crystal  space group  functional  result
MoIr5Ga4  P4/mmm  r2SCAN  number of 4p electrons per gallium atom in filled states 2.2; band center ε_4p − E$_F$ of occupied Ga states -5.37 eV
Ta$_6$Nb$_5$  C2/m  r2SCAN  absorption cross section per unit volume of a small sphere in water from 400 to 700 nm 16 μm²/μm³; absorption cross section per unit volume of a small sphere in water from 700 to 1350 nm 4.1 μm²/μm³